DFT results

AgIn4As3 [P-3m1, #164] by r2SCAN+rVV10 => E_form -0.06 eV per atom
SiB5C [Cm, #8] by DFT-r2SCAN => G-modulus 205 GPa, elastic modulus 465 GPa
Cr2SiSe5 [P-1, #2] by r2SCAN+rVV10 => E_form -0.67 eV per atom
La5CeTh9 [P3m1, #156] by r2SCAN+rVV10 => V/N 32.2 Å³/atom
Cs7KTl4Mn4Br12Cl12 [Cm, #8] by DFT-HSE06 => theoretical E_gap 0.71 eV
CoGeS3 [C222_1, #20], double counting: following, bands: r2scan, kelvin: 600 by r2SCAN+DMFT at 600 K, paramagnetic => largest dynamically screened local magnetic moment along a single axis in the paramagnetic phase (DMFT) 2.70 Bohr magnetons, maximum DMFT instantaneous local moment √⟨m_z²⟩ 2.77 Bohr magnetons
glaserite-type K3Na(SeO4)2 [P-3m1] by AFQMC on cohesion (against r2SCAN) => auxiliary-field quantum Monte Carlo correction to the cohesive energy 0.01 eV per atom
Sb4B19O2N17Br5F(0 1 6) [P1, #1] by r2SCAN+rVV10 => surface energy σ 0.17 J/m²
Mg3CrSe4 [Pm-3m, #221] by DFT-r2SCAN => E_form -1.26 eV per atom
VCrCo2Si2(1 2 0) [Pmn2_1, #31] by DFT-r2SCAN => workfunction 4.82 eV
In2B [P21/c] by DFT-r2SCAN => D_calc 6.38 g/cc, E_coh per atom 3.60 eV per atom, density of states at the Fermi energy 0.26 per eV per atom
Be2SiON2 [I-4m2, #119] by DFT-r2SCAN => D_calc 3.18 g/cc, E_hull (compound itself excluded from the hull) 31 meV atom⁻¹, E_coh per atom 6.01 eV per atom